Simulation summary

When PtSn (Pnma) is calculated with LDA, the density of states within about 0.4 eV of the Fermi energy is 0.284 states/eV per atom.